Computed values

* zinc chloride (R-3m, no. 166): optB88-vdW K_0 32 GPa; vs observed: ZnCl2 (distorted CdI2 type): bulk modulus = 45 GPa (high-pressure phase)
* zinc metastannate (C2/m, no. 12), +1% uniaxial strain parallel to [010]: rigid-ion Morse (force field) average volume per atom 12 Å^3/atom